r2SCAN meta-GGA run on TiVC (P3m1) finished: mean ε2 over 800–2500 nm (interband only, no Drude term) = 33
r2SCAN meta-GGA run on RbCr₅S₈ (C2/m) finished: net spin moment = 0.00 Bohr magnetons per atom
r²SCAN+rVV10 run on Rb₂BiPuSe₄ (P2/m) finished: DOS effective mass md* of the conduction band = 8.2 m_e, Nc at room temperature = 5.9e+20 cm^-3, gap to the next-higher conduction band in the same spin channel = 0.14 eV, effective mass of holes = 1.8 m_e, valence band DOS mass = 5.1 m_e, effective density of states in the valence band at room temperature = 2.9e+20 cm^-3
r2SCAN meta-GGA run on Y₃IrSi₃ (C2/m) finished: average Bader charge of Y = 1.57 e, average Bader charge of Ir = -1.82 e, average Bader charge of Si = -0.97 e